| compound | case | theory | remark | result |
|---|---|---|---|---|
| 4H-SiC (P63mc) with Al on 6.25% of the Si sites (3.0×10²¹ cm⁻³) | periodic array of neutral dopants, site beside 4 C (hexagonal), at the undoped r2SCAN lattice, site symmetry 3m, no spin-orbit coupling | HSE06 on r2SCAN geometries | not checked against measurements; another form is close in energy, and other methods may prefer it | unfolded-band spectral weight at k$_{F}$ 66 %; site-projected band weight on Al (Fermi surface) 7.4 %; projected weight of the undoped band on the atom to be replaced, at the Fermi surface 1.8 % |
| 4H polytype of SiC (P6₃mc) in which gallium occupies 0.781% of the silicon sites (3.8×10²⁰ dopants per cm³) | r2SCAN cell dimensions of the dopant-free crystal, periodic neutral dopants, h site 4-fold coordinated by C, local point group 3m, spin-orbit effects excluded | TASK on r2SCAN geometries | not checked against measurements; another form is close in energy, and other methods may prefer it | unfolded-band spectral weight at k$_{F}$ 60 %; site-projected band weight on Ga (Fermi surface) 4.1 %; projected weight of the undoped band on the atom to be replaced, at the Fermi surface 0.2 % |